Formula; Space group; Method; Result
C12H32N2O9; #5; r2SCAN+rVV10; "electrons per atom (filled shells, C 2p) 2.8; band centre from the valence band top (filled shells, C 2p) -4.24 eV; electrons per atom (filled shells, H 1s) 0.6; band centre from the valence band top (filled shells, H 1s) -4.97 eV; electrons per atom (filled shells, O 2p) 4.6; band centre from the valence band top (filled shells, O 2p) -3.20 eV"
Sn4Sb2P; R-3m; r2SCAN+rVV10; "electrons per atom (filled shells, Sn 5s) 1.6; band centre from the Fermi level (filled shells, Sn 5s) -6.65 eV; electrons per atom (filled shells, Sn 5p) 2.2; band centre from the Fermi level (filled shells, Sn 5p) -3.61 eV; electrons per atom (filled shells, Sb 5s) 1.6; band centre from the Fermi level (filled shells, Sb 5s) -9.21 eV"
Co5RhGa6; #65; r²SCAN; "electrons per atom (filled shells, Co 3d) 8.0; band centre from the Fermi level (filled shells, Co 3d) -1.80 eV; electrons per atom (filled shells, Rh 4d) 8.4; band centre from the Fermi level (filled shells, Rh 4d) -3.13 eV; electrons per atom (filled shells, Ga 4s) 1.0; band centre from the Fermi level (filled shells, Ga 4s) -7.84 eV"
Y2Pd3AuAl4; #115; r²SCAN; "electrons per atom (filled shells, Al 3p) 2.3; band centre from the Fermi level (filled shells, Al 3p) -2.94 eV"
MnTa4Se8; #194; r²SCAN; "electrons per atom (filled shells, Mn 3d) 5.4; band centre from the Fermi level (filled shells, Mn 3d) -3.57 eV; electrons per atom (filled shells, Ta 5d) 4.0; band centre from the Fermi level (filled shells, Ta 5d) -2.92 eV; electrons per atom (filled shells, Se 4p) 4.4; band centre from the Fermi level (filled shells, Se 4p) -3.68 eV"
Ca3Cu2O4Br2; #139; r2SCAN+U+rVV10; "electrons per atom (filled shells, Cu 3d) 9.2; band centre from the valence band top (filled shells, Cu 3d) -3.88 eV; electrons per atom (filled shells, O 2p) 5.3; band centre from the valence band top (filled shells, O 2p) -2.71 eV; electrons per atom (filled shells, Br 4p) 5.7; band centre from the valence band top (filled shells, Br 4p) -2.32 eV"
Fe5Ga; #65; r²SCAN; "electrons per atom (filled shells, Fe 3d) 6.7; band centre from the Fermi level (filled shells, Fe 3d) -2.62 eV; electrons per atom (filled shells, Ga 4s) 1.3; band centre from the Fermi level (filled shells, Ga 4s) -7.65 eV; electrons per atom (filled shells, Ga 4p) 2.8; band centre from the Fermi level (filled shells, Ga 4p) -4.01 eV"
Tl2Ag2MnO6; #12; r²SCAN; "electrons per atom (filled shells, Tl 6s) 0.8; band centre from the valence band top (filled shells, Tl 6s) -5.99 eV; electrons per atom (filled shells, Tl 6p) 0.7; band centre from the valence band top (filled shells, Tl 6p) -4.01 eV; electrons per atom (filled shells, Ag 4d) 9.7; band centre from the valence band top (filled shells, Ag 4d) -2.60 eV"
LaAuSn; #216; r²SCAN; "electrons per atom (filled shells, Sn 5s) 1.5; band centre from the valence band top (filled shells, Sn 5s) -7.11 eV; electrons per atom (filled shells, Sn 5p) 2.9; band centre from the valence band top (filled shells, Sn 5p) -1.87 eV"
Sr5InSe6; #12; r2SCAN+rVV10; "electrons per atom (filled shells, In 5s) 1.4; band centre from the valence band top (filled shells, In 5s) -4.16 eV; electrons per atom (filled shells, In 5p) 1.4; electrons per atom (filled shells, Se 4p) 5.3; band centre from the valence band top (filled shells, Se 4p) -2.50 eV"
Zr2Cu2In; #65; r²SCAN; "electrons per atom (filled shells, In 5p) 2.5; band centre from the Fermi level (filled shells, In 5p) -2.55 eV"
NaTl2Br3; #71; r2SCAN+rVV10; "electrons per atom (filled shells, Tl 6s) 1.9; band centre from the valence band top (filled shells, Tl 6s) -3.81 eV; electrons per atom (filled shells, Tl 6p) 0.8; electrons per atom (filled shells, Br 4p) 5.5; band centre from the valence band top (filled shells, Br 4p) -1.97 eV"
KHgBrF2; #11; r2SCAN+rVV10; "electrons per atom (filled shells, K 3p) 6.0; band centre from the valence band top (filled shells, K 3p) -10.51 eV; electrons per atom (filled shells, Hg 5d) 9.9; band centre from the valence band top (filled shells, Hg 5d) -4.45 eV; electrons per atom (filled shells, Br 4p) 5.5; band centre from the valence band top (filled shells, Br 4p) -1.06 eV"
Ti4Rh2Pd3; #12; r²SCAN; "electrons per atom (filled shells, Ti 3d) 2.8; band centre from the Fermi level (filled shells, Ti 3d) -2.21 eV; electrons per atom (filled shells, Rh 4d) 8.3; band centre from the Fermi level (filled shells, Rh 4d) -3.06 eV; electrons per atom (filled shells, Pd 4d) 9.2; band centre from the Fermi level (filled shells, Pd 4d) -3.79 eV"
Gd4Al4O11; P1; r²SCAN; "electrons per atom (filled shells, Gd 5d) 1.3; band centre from the valence band top (filled shells, Gd 5d) -5.70 eV; electrons per atom (filled shells, Gd 4f) 7.1; band centre from the valence band top (filled shells, Gd 4f) -5.71 eV; electrons per atom (filled shells, Al 3p) 0.8; band centre from the valence band top (filled shells, Al 3p) -6.48 eV"
C6H15NO8; #4; r2SCAN+rVV10; "electrons per atom (filled shells, N 2p) 3.9; band centre from the valence band top (filled shells, N 2p) -6.78 eV"